Simulation summary

When KSnS2 in R-3m (+3% uniaxial strain along [0001]) is calculated with r²SCAN, the DOS near E_F (about ±0.2 eV) is 0.697 states/eV per atom and the average electron speed at the Fermi level is 2.529 10⁵ m/s.